{"formula": "Rb3AuSn4", "sg": "Pmmn", "xc": "DFT-r2SCAN", "volume [Å³/atom]": 40}
{"formula": "ordered Sr0.5Ca0.5I2", "sg": "Cmmm", "case": "spin polarization neglected", "xc": "r²SCAN+rVV10", "volume [Å³/atom]": 45}
{"formula": "Tl7AgTi8W8O40F8", "sg": "Cm", "xc": "r²SCANh", "volume [Å³/atom]": 15}
{"formula": "Sn24Ge7O36(CO4)", "sg": "P1", "xc": "r²SCANh", "volume [Å³/atom]": 17}